First-principles data

Compound	Symmetry	Theory	Reuss bulk modulus at 300 K by r2SCAN [GPa]
hexagonal Ti₃Mo₂C₃N₂	P6₃/mmc, #194	r2SCAN, Reuss's bound at 300 K	305.1
cubic Laves phase HoIr₂	-	r2SCAN, Reuss's bound at 300 K	212.4